Q: What does r²SCAN+rVV10 give for YAlO₃ (001) grown on Ir (110) (remark: this method missed its lab check)?
A: The film-normal component of the film material's bulk static dielectric tensor is 17.1 and the high-frequency relative permittivity ε∞ of the film's bulk crystal along the interface normal is 3.94.